DFT results

Mg2Ga2S5 (space group P-3m1), 2D sheet, 2-layer stack; TASK; electron effective mass 0.24 electron masses
AgAlSiTe4 (space group I-4); r2SCAN+D3(BJ); electron effective mass 0.49 electron masses